When MnAu intermetallic (P4/mmm) is calculated with phonons alone in PBEsol, with the spins held in order, at 300 K, the electronic mean free path ℓ (300 K, phonon scattering only) is 6.4 nm and the phonon-limited electrical resistivity at room temperature is 20.78 uOhm cm.
When Y3GaO6 (Cmc21) is calculated with a photodiode's simulation (drift-diffusion, with HSE06's gap and carriers and r2SCAN's spectrum), the bandwidth-efficiency product (BEP) is 0.00 GHz and the quantum efficiency η at λ = 850 nm is 0.00 %.